Computed values

[DFT (r2SCAN)] titanium aluminum carbide 312 (Ti₃AlC₂) (space group P6₃/mmc), tin-for-titanium substitution (Sn_Ti) (3-fold site), sublattice concentration 1/24: substitutional energy = 4.03 eV